First-principles data

Task: estimate the DFT-HSE06 result for AlSbO4 [P-421m].
Answer: volume per atom 10.2 Å3/atom

Task: estimate the r2SCAN+rVV10 result for the (013) surface of Tb4FeCr3O12 [P2/m].
Answer: surface energy 1.49 J m-2

Q: What does r2SCAN+U give for rhodium orthovanadate [C2/m, monoclinic]?
A: The theoretical Kane parameter Ep for the transition across the lowest direct bandgap is 0.00 eV, the theoretical absorption onset offset E_onset − Eg is 0.14 eV, the birefringence at 589 nm is 0.375 and the optical constant n at 589 nm is 3.49.

Task: estimate the DFT-r2SCAN result for monoclinic NiP2 [C2/c].
Answer: incompressibility 120 GPa